Simulation summary

formula & symmetry & observed & method & remark & result \\
\hline
Nb$_{2}$CAs MAX phase & - & - & AM05 & the same as without the splitting, since it is a metal in AM05 & top Γ-point phonon frequency ν$_{max}$ with the long-range dipole-dipole (LO-TO) correction 633 cm⁻¹ \\
chalcopyrite copper iron sulfide & - & - & HSE06+D3 & D3 may have made this false & top Γ-point phonon frequency ν$_{max}$ with the long-range dipole-dipole (LO-TO) correction 415 cm⁻¹ \\
antifluorite magnesium silicide & - & zone-centre LO phonon 350 cm⁻¹ (300 K, free-carrier Drude term subtracted, dispersive Fourier reflection spectroscopy) & PBE & - & top Γ-point phonon frequency ν$_{max}$ with the long-range dipole-dipole (LO-TO) correction 335 cm⁻¹; zone-centre longitudinal optic mode frequency 335 cm⁻¹ \\
rock-salt PbTe & Fm-3m & zone-centre LO phonon 114 cm⁻¹ (unscreened LO frequency) & PBE & - & top Γ-point phonon frequency ν$_{max}$ with the long-range dipole-dipole (LO-TO) correction 107 cm⁻¹; zone-centre longitudinal optic mode frequency 107 cm⁻¹ \\
T′-neodymium cuprate & I4/mmm, tetragonal & - & PBE & the same as without the splitting, since it is a metal in PBE & top Γ-point phonon frequency ν$_{max}$ with the long-range dipole-dipole (LO-TO) correction 492 cm⁻¹ \\
xenotime yttrium phosphate & I4$_{1}$/amd, tetragonal & - & r2SCAN+rVV10 & - & top Γ-point phonon frequency ν$_{max}$ with the long-range dipole-dipole (LO-TO) correction 1189 cm⁻¹ \\
pyrophanite (manganese titanate) & R$\bar{3}$, rhombohedral & - & PBE0 & - & top Γ-point phonon frequency ν$_{max}$ with the long-range dipole-dipole (LO-TO) correction 771 cm⁻¹ \\
delafossite CuFeO2 & R-3m & - & vdW-DF-cx & the same as without the splitting, since it is a metal in vdW-DF-cx & top Γ-point phonon frequency ν$_{max}$ with the long-range dipole-dipole (LO-TO) correction 680 cm⁻¹ \\
corundum-type Mg$_{4}$Ta$_{2}$O$_{9}$ & - & - & PBEsol, harmonic, on the crystal relaxed again in that & - & top Γ-point phonon frequency ν$_{max}$ with the long-range dipole-dipole (LO-TO) correction 801 cm⁻¹ \\
lanthanum vanadate (LaVO$_{4}$) & P2$_{1}$/c, monoclinic & - & B3LYP & - & top Γ-point phonon frequency ν$_{max}$ with the long-range dipole-dipole (LO-TO) correction 946 cm⁻¹ \\
pyrochlore yttrium dititanate & Fd$\bar{3}$m, cubic & - & r2SCANh & - & top Γ-point phonon frequency ν$_{max}$ with the long-range dipole-dipole (LO-TO) correction 800 cm⁻¹ \\
c-boron nitride & - & zone-centre LO phonon 1305 cm⁻¹ (cubic, zero-pressure intercept of linear pressure fit, Raman spectroscopy) & RPBE & - & top Γ-point phonon frequency ν$_{max}$ with the long-range dipole-dipole (LO-TO) correction 1249 cm⁻¹; zone-centre longitudinal optic mode frequency 1249 cm⁻¹ \\
tetragonal sodium thioantimonate & P$\bar{4}$2$_{1}$c, tetragonal & - & PBEsol, harmonic, on the crystal relaxed again in that & - & top Γ-point phonon frequency ν$_{max}$ with the long-range dipole-dipole (LO-TO) correction 387 cm⁻¹ \\
cobalt titanate (CoTiO$_{3}$) & R$\bar{3}$, rhombohedral & - & r2SCAN+U, harmonic & with Born charges and ε∞ in PBEsol+U & top Γ-point phonon frequency ν$_{max}$ with the long-range dipole-dipole (LO-TO) correction 730 cm⁻¹ \\
xenotime thulium phosphate & - & - & BLYP & - & top Γ-point phonon frequency ν$_{max}$ with the long-range dipole-dipole (LO-TO) correction 1122 cm⁻¹ \\
Al2W3O12 & Pbcn & - & r2SCAN+D4 & - & top Γ-point phonon frequency ν$_{max}$ with the long-range dipole-dipole (LO-TO) correction 1065 cm⁻¹ \\
sodium trititanate (Na$_{2}$Ti$_{3}$O$_{7}$) & P2$_{1}$/m, monoclinic & - & B3LYP & - & top Γ-point phonon frequency ν$_{max}$ with the long-range dipole-dipole (LO-TO) correction 955 cm⁻¹ \\
rock-salt titanium nitride & - & - & r2SCAN+rVV10 & the same as without the splitting, since it is a metal in r²SCAN+rVV10 & top Γ-point phonon frequency ν$_{max}$ with the long-range dipole-dipole (LO-TO) correction 531 cm⁻¹ \\
cubic diamond (carbon) & - & zone-centre LO phonon 1332 cm⁻¹ (diamond) & LDA & - & top Γ-point phonon frequency ν$_{max}$ with the long-range dipole-dipole (LO-TO) correction 1323 cm⁻¹ \\
cubic indium arsenide & F$\bar{4}$3m, cubic & zone-centre LO phonon 7.28 THz (cubic) & HSEsol & - & top Γ-point phonon frequency ν$_{max}$ with the long-range dipole-dipole (LO-TO) correction 242 cm⁻¹; zone-centre longitudinal optic mode frequency 242 cm⁻¹ \\
α-Li2IrO3 & C2/m & - & optB88-vdW & the same as without the splitting, since it is a metal in optB88-vdW & top Γ-point phonon frequency ν$_{max}$ with the long-range dipole-dipole (LO-TO) correction 586 cm⁻¹ \\
chalcopyrite zinc tin phosphide & - & - & HSE06 & - & top Γ-point phonon frequency ν$_{max}$ with the long-range dipole-dipole (LO-TO) correction 368 cm⁻¹ \\
erbium phosphate (ErPO$_{4}$) & I4$_{1}$/amd, tetragonal & - & revPBE & - & top Γ-point phonon frequency ν$_{max}$ with the long-range dipole-dipole (LO-TO) correction 1126 cm⁻¹ \\
zinc-blende aluminum antimonide & - & zone-centre LO phonon 340 cm⁻¹ (300 K) & PBE+D3 & - & top Γ-point phonon frequency ν$_{max}$ with the long-range dipole-dipole (LO-TO) correction 333 cm⁻¹; zone-centre longitudinal optic mode frequency 333 cm⁻¹ \\